First-principles data

r²SCAN gives an O atom (bonded to 1 In and 2 Ga; 3.04 Å from the defect) at interstitial H (charge -1; as H on metal; nearest metals In at 1.9 Å, In at 1.9 Å, Ga at 2.3 Å, In at 3.2 Å and Ga at 3.3 Å) in non-crystalline In-Ga oxide of metal composition In:Ga = 2:1 (remark: not checked against measurements; a learned potential made the glass; usually not the lowest form at this charge; without the cell's charged background, about 0.2 eV higher per unit of positive charge; with the core hole its sign may differ) an O 1s binding energy shift without final-state effects, relative to the O average in the defect-free film of 0.21 eV and a ΔEB(O 1s, initial state) with respect to the same site in the defect-free cell of -0.13 eV.